r2SCAN+SOC gives AsCdCu (space group I41md, tetragonal) an electronic DOS in a window of about ±0.2 eV centered on the Fermi energy of 0.309 states/eV per atom.
HSE predicts that Pd3Zn (space group Cmmm) (on the lattice of Pd3Au) has an electronic DOS in a window of about ±0.2 eV centered on the Fermi energy of 0.499 states/eV per atom and an average band velocity magnitude at EF of 6.149 10⁵ m/s.
HSE predicts that B2In (space group P6/mmm, hexagonal) has an electronic DOS in a window of about ±0.2 eV centered on the Fermi energy of 0.221 states/eV per atom and an average band velocity magnitude at EF of 15.50 10⁵ m/s.
N12 predicts that B20 chromium monogermanide (+1.5% uniaxial strain parallel to [111]) has an electronic DOS in a window of about ±0.2 eV centered on the Fermi energy of 1.060 states/eV per atom, a spin polarization around the Fermi energy of 27.42 % and a highest spin moment of any atom of 0.786 Bohr magnetons.
r²SCAN predicts that Al3MoTi2 (space group Cmmm, orthorhombic) has an electronic DOS in a window of about ±0.2 eV centered on the Fermi energy of 0.662 states/eV per atom.
SOGGA predicts that AuLa3N3 (space group P4/mmm, tetragonal) (+2.25% strain along [100], no Poisson relaxation) has an electronic DOS in a window of about ±0.2 eV centered on the Fermi energy of 0.268 states/eV per atom, a strain energy Es of 5.326 meV atom⁻¹ and a uniaxial stress σ (positive in tension) of 4.372 GPa.
GGA-PBEsol gives ordered Si2.5Ge1.5C (space group Cm, monoclinic) (at 3 GPa) an electronic DOS in a window of about ±0.2 eV centered on the Fermi energy of 0.082 states/eV per atom.
r²SCAN gives niobium(IV) carbide (NbC) (space group P-6m2, hexagonal) (+1.6% uniaxial strain parallel to [0001]) an electronic DOS in a window of about ±0.2 eV centered on the Fermi energy of 0.799 states/eV per atom, an average band velocity magnitude at EF of 3.721 10⁵ m/s, a strain energy Es of 5.382 meV atom⁻¹ and a uniaxial stress σ (positive in tension) of 9.891 GPa.